First-principles data

Q: What does SCAN give for LuIn3 [Pm-3m] (remark: doubtful)?
A: The Fermi velocity averaged over the Fermi surface is 7.638 10⁵ m/s.

Q: What does PBEsol on HSE06 bands + SOC give for ordered Sc0.5Ga0.5N [R-3m, rhombohedral] (biaxial ε∥ = -0.5%, (0001) plane)?
A: The one-third of the trace of the electron mobility tensor at room temperature is 285.0 cm²/(V s), the average in-plane electron mobility at room temperature (strain plane) is 276.1 cm²/(V s), the electron drift mobility at room temperature, perpendicular to the strain plane is 302.8 cm²/(V s), the Tr(μh)/3 at room temperature is 122.6 cm²/(V s), the 300 K average hole mobility in the plane of the applied strain is 60.57 cm²/(V s) and the mobility of holes along the normal to the strained plane at room temperature is 246.5 cm²/(V s).